DFT results

K2NaP [P63mc]; DFT-PBEsol (remark: doubtful: the cell and its end members may not have kept one structure); energy of mixing from Na3P and K3P in the P63/mmc structure: 40.84 meV/atom